Calculated properties

Mg<sub>2</sub>NiO<sub>6</sub>Pd (R3, No. 146)
functional: HLE17
calculated direct band gap: 1.468 eV

Ba<sub>3</sub>O<sub>9</sub>Sc<sub>4</sub> (R-3, No. 148)
functional: r2SCAN
heat of formation: -3.6 eV/atom

OSc<sub>2</sub>Ti (P6<sub>3</sub>/mmc, No. 194), +2% biaxial strain parallel to (0001)
functional: PBEsol+DMFT
max. long-lived d moment (PM state): 0.225 μ_B
largest instantaneous d-electron local moment: 1.690 μ_B
mass enhancement m*/m: 1.122

AlCoGe (Imma, No. 74)
functional: r2SCAN
crystal density: 6.051 g/cc
average nearest-neighbor distance: 2.398 angstrom
a: 5.627 angstrom
b lattice parameter: 11.28 angstrom
c lattice constant: 5.483 angstrom